We ran DFT-r2SCAN on Sc2AlIn (space group Fm-3m) and found that its lowest optical phonon at the zone centre (negative if imaginary) is 172.2 cm⁻¹.

We ran MACE-MPA-0 (machine-learned potential) on tetragonal SrMg2H6 (space group No. 123) (external pressure of 16 GPa) and found that its lowest optical phonon at the zone centre (negative if imaginary) is -314.2 cm⁻¹.